Simulation summary

bare Mo(110) surface, surface Mo atom (bonded to 10 Mo, and to Ti of the adsorbate; 0.1 Å below the adsorbate-free surface's top heavy atom) beside intact adsorbed TiF4, coverage 0.89 per nm²; PBEsol ΔSCF on r²SCAN+rVV10 geometries (remark: its lab check passed, but had no case like this); Mo 3d5/2 binding energy (referenced to the Fermi level, calibrated to one measured line) 227.43 eV; Mo 3d5/2 BE shift from the substrate signal -0.47 eV